DFT results

PON [Cc, #9], (100) face by r2SCAN meta-GGA → specific surface energy 1.29 J m-2
TiPt2O6 [Pmn2_1, #31], (021) face by r2SCAN+U (remark: may be polar) → specific surface energy 1.57 J m-2
LiBO2 [P21/c], (10-2) surface by r2SCAN meta-GGA → specific surface energy 0.39 J m-2
Mg6GeSb [P4/nmm, #129], (102) face by r2SCAN meta-GGA → specific surface energy 0.63 J m-2
AlIrNb6 [Pm-3, #200], (210) face by r2SCAN meta-GGA → specific surface energy 2.63 J m-2
ordered Na2AlTa0.625Nb0.375O5 [P1, #1], (100) face by r2SCAN meta-GGA → specific surface energy 1.46 J m-2
Y7Ta3O18 [P-1], (10-1) surface by r2SCAN meta-GGA → specific surface energy 1.35 J m-2
SrSc2O4 [Cmcm], (110) surface by r2SCAN meta-GGA → specific surface energy 1.11 J m-2
Tc8ZrSc3 [P3m1, #156], (10-13) face by r2SCAN meta-GGA → specific surface energy 2.48 J m-2
Nb3YO6 [P6_322, #182], (0001) face by r2SCAN meta-GGA → specific surface energy 1.72 J m-2
SF7B [I-42m, #121], (310) face by r2SCAN+rVV10 → specific surface energy 0.06 J m-2
Al2IrRe2 [I4/mmm, #139], (107) face by r2SCAN meta-GGA → specific surface energy 2.81 J m-2